Compound; Symmetry; Theory; Remark; Result
Sr5FeCr4O14; P-3m1; r2SCAN meta-GGA; -; calculated gap between filled and empty bands at the mesh's k-points, which can be wider than the band gap (0 if under 0.1 eV) 0.00 eV
Sc2Al3BN6; Cm; r2SCAN meta-GGA; doubtful; electron effective mass 1.42 m_e